Simulation summary

When the initial uptake of tricarbonyl(trimethylenemethane)ruthenium after the inhibitor bis(dimethylamino)dimethylsilane (100 Pa; a layer with a one-molecule gap in each cell wherever it stays, which leaves SiOCH with none) on bare Mo(110) versus methylated amorphous SiO2 (SiOCH model) with 2.8 Si-CH3 per nm² and 1.4 OH per nm² (precursor at 10 Pa) is calculated with transition-state theory on r2SCAN+rVV10 (no better than guessing on published processes) (remark: this method missed its lab check on sticking probabilities; first steps on ideal surfaces, not a film's selectivity; one patch of a glass that a learned potential made; the slab may have a lower form; this approach missed its lab check on selectivity; uptake on Mo(110) may be too high; uptake on SiOCH may be too low), the log10 of the relative uptake rate on Mo(110) versus SiOCH at 150 °C is 11.0.